{"compound": "a-Al₂O₃ slab with 7.2 surface OH per nm²", "system": "reaction O-H* + SiH4 → O-SiH3* + H2, 1.11 nm² cell, gas at 10 Pa", "method": "transition-state theory on optB88-vdW//r2SCAN+rVV10", "remark": "r2SCAN+rVV10 missed its lab check on sticking probabilities; a higher saddle may lie on the way; an unconfirmed saddle; an upper limit; from a constrained structure, not a true saddle; one patch of a glass that a learned potential made; other bonds change too; the slab has a lower form", "lg(k_rev/s⁻¹), T = 250 °C": -0.1, "log10 of the fraction of impinging molecules that react at 250 °C": -6.9}
{"compound": "bare W(110)", "system": "MoCl5 adsorbed on a full inhibitor layer of FC6H4NH2 (bound by FC6H4NH2 → C6H5NF* + ½ H2; 2.7 per nm²), less one molecule per cell,, 1.48 nm² cell", "method": "rev-vdW-DF2//r2SCAN+rVV10", "remark": "not checked against measurements", "non-dissociative adsorption energy (negative if bound) [eV]": -4.65}
{"compound": "amorphous HfO2 with 6.7 OH per nm²", "system": "reaction O-H* + Hf(MeCp)2Me(OMe) → O-Hf(MeCp)2(OMe)* + CH4 (Hf(MeCp)2Me(OMe) = methoxo(methyl)bis(methylcyclopentadienyl)hafnium) at a full inhibitor layer of ethanol (bound by EtOH + OH* → C2H5O* + H2O; 5.9 per nm²), less one molecule per cell,, 1.19 nm² cell", "method": "ωB97M-V//r2SCAN+rVV10", "remark": "not checked against measurements; a spectator ligand has slipped on or left its metal; one patch of a glass that a learned potential made", "ETS − E(separated reactants) [eV]": 1.54, "activation barrier from the adsorbed state [eV]": 2.64, "TS energy on the inhibited surface relative to that on the uninhibited surface, each at its best site [eV]": 2.03, "E(adsorbed products) − E(separated reactants) [eV]": -0.40, "overall reaction energy, separated reactants to separated products [eV]": -0.40}
{"compound": "(2×1)-reconstructed Si(100) with each dimer capped by one NH₂ and one H (NH₂ groups all on the same side of the row)", "system": "reaction Ru(dmbd)(CO)3 → Ru(dmbd)(CO)2* + CO (Ru(dmbd)(CO)3 = tricarbonyl(2,3-dimethylbutadiene)ruthenium), 1.18 nm² cell, gas at 10 Pa", "method": "transition-state theory on r2SCAN+rVV10", "remark": "this method missed its lab check on sticking probabilities", "base-10 logarithm of the per-site net rate in s⁻¹ at 150 °C, assuming no competing reactions": -13.8, "base-10 logarithm of the per-site net rate in s⁻¹ at 250 °C, assuming no competing reactions": -11.4, "base-10 logarithm of the per-site net rate in s⁻¹ at 350 °C, assuming no competing reactions": -9.7, "base-10 logarithm of the per-site net rate in s⁻¹ at 450 °C, assuming no competing reactions": -8.4}
{"compound": "clean germanium (100) surface with p(2×2) ordering of buckled dimers", "system": "Si2H6 adsorbed, 1.28 nm² cell", "method": "r2SCAN+rVV10", "shortest distance from the molecule's H to the surface's Ge [Å]": 1.96, "relative lengthening of the molecule's most elongated Si-H bond upon adsorption [%]": 4}
{"compound": "clean Co(0001)", "system": "reaction Mo(cht)(CO)3 → Mo(cht)(CO)2* + CO* (Mo(cht)(CO)3 = tricarbonyl(cycloheptatriene)molybdenum), 0.84 nm² cell", "method": "RPBE//r2SCAN+rVV10", "remark": "not checked against measurements", "reaction energy from the separated reactants to the adsorbed products, with the surface annealed [eV]": -0.80}
{"compound": "clean Cu(111)", "system": "reaction HfCp(OMe)3 → Hf(C5H5)(OMe)2* + OMe* (HfCp(OMe)3 = (cyclopentadienyl)trimethoxohafnium) at a full inhibitor layer of butanethiol (bound by BuSH → C4H9S* + ½ H2; 6.1 per nm²), less one molecule per cell,, 1.48 nm² cell, gas at 10 Pa", "method": "transition-state theory on rev-vdW-DF2//r2SCAN+rVV10", "remark": "not checked against measurements; a product has no bond to the surface, and might desorb; includes a rearrangement of the surface; the inhibitors move aside, over an unknown barrier; the product can fall back, so it assumes a further step that takes 1 s; with estimated vibrations", "base-10 logarithm of the per-site net rate in s⁻¹ at 150 °C, assuming no competing reactions": -33.4, "base-10 logarithm of the per-site net rate in s⁻¹ at 250 °C, assuming no competing reactions": -29.2, "base-10 logarithm of the per-site net rate in s⁻¹ at 350 °C, assuming no competing reactions": -27.1}
{"compound": "clean Mo(110)", "system": "reaction MoO2Cl2 → MoO2Cl* + Cl* at a full inhibitor layer of 1,3-diisopropylimidazol-2-ylidene (bound by IiPr → C9H15N2* + ½ H2; 2.0 per nm²), less one molecule per cell,, 1.54 nm² cell, gas at 10 Pa", "method": "transition-state theory on optB88-vdW//r2SCAN+rVV10", "remark": "not checked against measurements; an upper limit; with estimated vibrations", "base-10 logarithm of the per-site net rate in s⁻¹ at 250 °C, assuming no competing reactions": 4.2, "base-10 logarithm of the per-site net rate in s⁻¹ at 400 °C, assuming no competing reactions": 4.2, "base-10 logarithm of the per-site net rate in s⁻¹ at 550 °C, assuming no competing reactions": 4.1}